SnZrHf2Pb4O12 (#38) was studied in SevenNet-0 (machine-learned potential) (remark: doubtful: the cell and its end members may not have kept one structure), where its energy of mixing ΔE_mix (reference states: Pb2HfZrO6 and Pb2HfSnO6, both in space group Pmm2) equals -7.428 meV per atom.